DFT results

| Formula | Space group | System | measured | Functional | Remark | Result |
|---|---|---|---|---|---|---|
| Na3Ba3Sb2Bi | P-62m | - | - | PET-OMat-S (machine-learned potential) | - | G_VRH 15.76 GPa; Hill-averaged Young's modulus 38.77 GPa; second-order elastic constant C11 38.53 GPa; second-order elastic constant C12 12.52 GPa; second-order elastic constant C13 16.35 GPa; second-order elastic constant C33 51.13 GPa |
| LaNi2Si2N | P4/mmm | - | - | MACE-MPA-0 (machine-learned potential) | - | G_VRH 62.77 GPa; Hill-averaged Young's modulus 164.8 GPa; second-order elastic constant C11 182.1 GPa; second-order elastic constant C12 138.6 GPa; second-order elastic constant C13 103.6 GPa; second-order elastic constant C33 269.8 GPa |
| tetragonal GaAl4As5 | I-4m2 | - | - | MACE-MPA-0 (machine-learned potential) | - | G_VRH 34.80 GPa; Hill-averaged Young's modulus 91.28 GPa; Poisson's ratio (Voigt–Reuss–Hill average) 0.312; Vickers hardness H_V from an empirical formula 5.254 GPa; longitudinal wave speed c_L in a polycrystal 5.701 km s⁻¹; transverse sound velocity v_t of the polycrystalline aggregate 2.983 km s⁻¹ |
| BaScTe2F | P4/mmm | - | - | PET-MAD-S 1.6 (machine-learned potential) | - | G_VRH 33.60 GPa; Hill-averaged Young's modulus 83.29 GPa; second-order elastic constant C11 106.7 GPa; second-order elastic constant C12 29.79 GPa; second-order elastic constant C13 18.58 GPa; second-order elastic constant C33 132.4 GPa |
| monoclinic Cu2N2C2SO | Pm | - | - | SevenNet-l3i5+D3(BJ) (machine-learned potential) | doubtful: it relaxed to a cell whose proportions differ from the given one's by over 8% | G_VRH 5.37 GPa; Hill-averaged Young's modulus 14.59 GPa; Poisson's ratio (Voigt–Reuss–Hill average) 0.357; longitudinal wave speed c_L in a polycrystal 2.736 km s⁻¹; transverse sound velocity v_t of the polycrystalline aggregate 1.290 km s⁻¹; θ_D from the mean sound velocity 176.8 K |
| monoclinic Y3La3Ta2O14 | C2 | - | - | MACE-MPA-0 (machine-learned potential) | - | G_VRH 70.68 GPa; Hill-averaged Young's modulus 178.3 GPa; Poisson's ratio (Voigt–Reuss–Hill average) 0.261; longitudinal wave speed c_L in a polycrystal 5.773 km s⁻¹; transverse sound velocity v_t of the polycrystalline aggregate 3.281 km s⁻¹; θ_D from the mean sound velocity 444.4 K |
| CO2 | P42/mnm | at 1.5 GPa | CO2 (solid, Pa-3) at ambient pressure: Young's modulus = 13.12 GPa (80 K) | PET-MAD-S 1.6+D3(BJ) (machine-learned potential) | - | G_VRH 7.19 GPa; Hill-averaged Young's modulus 19.12 GPa; second-order elastic constant C11 21.48 GPa; second-order elastic constant C12 18.15 GPa; second-order elastic constant C13 15.72 GPa; second-order elastic constant C33 26.86 GPa |
| tetragonal RuCo4Cu4 | I4/mmm | - | - | SevenNet-l3i5 (machine-learned potential) | - | G_VRH 70.54 GPa; Hill-averaged Young's modulus 191.8 GPa; second-order elastic constant C11 328.8 GPa; second-order elastic constant C12 131.8 GPa; second-order elastic constant C13 209.4 GPa; second-order elastic constant C33 304.6 GPa |
| tetragonal Ta2MoPd9 | P4/mmm | - | - | SevenNet-l3i5 (machine-learned potential) | - | G_VRH 53.11 GPa; Hill-averaged Young's modulus 145.5 GPa; second-order elastic constant C11 255.3 GPa; second-order elastic constant C12 162.1 GPa; second-order elastic constant C13 154.2 GPa; second-order elastic constant C33 233.1 GPa |
| HgGa4P4Te | R3m | - | - | MACE-MPA-0 (machine-learned potential) | - | G_VRH 26.66 GPa; Hill-averaged Young's modulus 70.78 GPa; second-order elastic constant C11 104.0 GPa; second-order elastic constant C12 44.29 GPa; second-order elastic constant C13 46.70 GPa; second-order elastic constant C33 137.7 GPa |
| TlPbBr3 | Pnma | - | - | SevenNet-0 (machine-learned potential) | - | G_VRH 4.41 GPa; Hill-averaged Young's modulus 12.00 GPa; Poisson's ratio (Voigt–Reuss–Hill average) 0.359; longitudinal wave speed c_L in a polycrystal 1.825 km s⁻¹; transverse sound velocity v_t of the polycrystalline aggregate 0.855 km s⁻¹; θ_D from the mean sound velocity 86.92 K |
| monoclinic Ag2CdSnSTe3 | Cc | - | - | PET-OMAD-S (machine-learned potential) | - | G_VRH 13.22 GPa; Hill-averaged Young's modulus 35.97 GPa; Poisson's ratio (Voigt–Reuss–Hill average) 0.360; longitudinal wave speed c_L in a polycrystal 3.201 km s⁻¹; transverse sound velocity v_t of the polycrystalline aggregate 1.497 km s⁻¹; θ_D from the mean sound velocity 160.9 K |
| hexagonal AuPb | P63/mmc | fixed AuSn cell | - | PET-OMat-S (machine-learned potential) | - | G_VRH 13.12 GPa; Hill-averaged Young's modulus 37.53 GPa; second-order elastic constant C11 98.87 GPa; second-order elastic constant C12 87.58 GPa; second-order elastic constant C13 81.86 GPa; second-order elastic constant C33 107.3 GPa |
| monoclinic GaAlBAs3 | Cm | - | - | PET-OMAD-S (machine-learned potential) | - | G_VRH 48.76 GPa; Hill-averaged Young's modulus 122.0 GPa; Poisson's ratio (Voigt–Reuss–Hill average) 0.251; Vickers hardness H_V from an empirical formula 7.363 GPa; longitudinal wave speed c_L in a polycrystal 5.561 km s⁻¹; transverse sound velocity v_t of the polycrystalline aggregate 3.207 km s⁻¹ |
| orthorhombic YInTi2O7 | Imma | - | - | DFT-PBEsol | - | G_VRH 79.75 GPa; Hill-averaged Young's modulus 210.6 GPa; Poisson's ratio (Voigt–Reuss–Hill average) 0.320; longitudinal wave speed c_L in a polycrystal 7.424 km s⁻¹; transverse sound velocity v_t of the polycrystalline aggregate 3.817 km s⁻¹ |
| monoclinic C3H3BrN2Se3 | P21/m | - | - | MACE-MPA-0+D3(BJ) (machine-learned potential) | doubtful: it relaxed to a cell whose proportions differ from the given one's by over 8% | G_VRH 4.93 GPa; Hill-averaged Young's modulus 13.11 GPa; Poisson's ratio (Voigt–Reuss–Hill average) 0.330 |